First-principles data

[r2SCAN] tetragonal V5Mo4Co in #123: mean Bader charge (V) = 0.70 e, mean Bader charge (Mo) = -0.64 e, mean Bader charge (Co) = -0.93 e
[r2SCAN] Nb4Fe3Si5 in Amm2: mean Bader charge (Nb) = 0.89 e, mean Bader charge (Fe) = -0.35 e, mean Bader charge (Si) = -0.50 e